Simulation summary

r2SCAN with HSE06 band edges run on 4H-SiC(000-1)/LaPd3 interface (remark: this method failed its lab check) finished: n-type Schottky barrier height = 2.32 eV, p-type Schottky barrier height = 0.82 eV
r2SCAN+rVV10 run on single-layer indium monoselenide contacted by osmium(0001) (remark: the sheet didn't stay whole) finished: unrelaxed W_sep = 2.464 J/m2, interface distance d = 2.295 Å, contact work function = 5.523 eV, vacuum level (VL) shift due to the added sheet = -0.249 eV
DFT (r2SCAN) run on H_i at the Ti5Si3(0001)/Si0.5Ge0.5(111) interface, 2D concentration of 1.88×10¹⁴ atoms per cm² (remark: the contact is strongly strained; an idealized interface; this method failed its lab check) finished: energy of segregation to the interface from within Si0.5Ge0.5 = -1.54 eV, energy of segregation to the interface from within Ti5Si3 = 0.69 eV, impurity energy difference (Ti5Si3 bulk minus Si0.5Ge0.5 bulk) = -2.23 eV
DFT (r2SCAN) run on silicon(001)/trinickel silicide interface, with segregated H finished: interfacial energy = 0.84 J/m2